First-principles data

formula  space group  functional  remark  result
rhombohedral PbSi5N8  R-3m, rhombohedral  PET-OMat-S (machine-learned potential)  -  G_VRH 182.9 GPa; polycrystalline Young's modulus (Hill) 431.4 GPa; elastic modulus C11 532.8 GPa; elastic modulus C12 104.6 GPa; elastic modulus C13 87.14 GPa; elastic modulus C33 412.1 GPa
PbZnSSe  Pmm2  LDA  without LO-TO splitting  maximum zone-center phonon frequency (no LO-TO splitting) 281 cm-1